DFT results

| formula | system | method | remark | result |
|---|---|---|---|---|
| amorphous mixed oxide of indium, gallium and zinc in the atomic proportions 3:1:1 | In atom (bonded to 6 O; 2.73 Å from the defect) at interstitial H (charge -1; as a hydroxyl; nearest metals In at 2.5 Å, Zn at 2.7 Å, In at 2.7 Å, In at 2.8 Å and In at 3.1 Å) | r2SCAN | not checked against measurements; a learned potential made the glass; it may ionize in a larger cell; metals trap two of the electrons, and in HSE06 such forms are almost never as stable as charge +1; includes a lasting rearrangement of the glass; without the cell's charged background, about 0.2 eV higher per unit of positive charge; with the core hole its sign may differ | In 1s BE shift (initial state only) vs. mean In BE of the defect-free film 0.06 eV; initial-state ΔBE(In 1s) vs. the same atom without the defect -0.10 eV |
| amorphous mixed oxide of indium, gallium and zinc in the atomic proportions 4:2:3 | In atom (bonded to 5 O; to 6 O without the defect; 2.48 Å from the defect) at an O vacancy holding one H (charge +1; as H on metal; the missing O was bonded to 3 In and 1 Zn; nearest metals In at 1.9 Å, Zn at 2.0 Å, In at 2.5 Å, In at 3.1 Å and Zn at 3.5 Å) | r2SCAN | not checked against measurements; a learned potential made the glass; without the cell's charged background, about 0.2 eV higher per unit of positive charge; with the core hole its sign may differ | In 1s BE shift (initial state only) vs. mean In BE of the defect-free film -0.01 eV; initial-state ΔBE(In 1s) vs. the same atom without the defect 0.19 eV |
| amorphous In-Ga oxide (In:Ga = 2:1) | In atom (neighbours O at 2.05, 2.09, 2.12, 2.20 and 2.22 Å; nearest metal Ga at 3.10 Å), defect-free, quenched sample 2 | r2SCAN | not checked against measurements; a learned potential made the glass | In 1s BE shift (initial state only) vs. mean In BE of the defect-free film -0.01 eV |
| amorphous InGaZnO4 | In atom (with a share of the trapped electrons; neighbours O at 2.12, 2.16, 2.29 and 2.34 Å; nearest metal In at 2.75 Å; 3.36 Å from the defect) at interstitial H (charge -1; as a hydroxyl; nearest metals Zn at 2.4 Å, Ga at 2.4 Å, Zn at 2.5 Å, In at 2.7 Å and In at 2.8 Å) | r2SCAN | not checked against measurements; a learned potential made the glass; metals trap two of the electrons, and in HSE06 such forms are almost never as stable as charge +1; without the cell's charged background, about 0.2 eV higher per unit of positive charge; with the core hole its sign may differ | In 1s BE shift (initial state only) vs. mean In BE of the defect-free film 0.11 eV; initial-state ΔBE(In 1s) vs. the same atom without the defect 0.29 eV |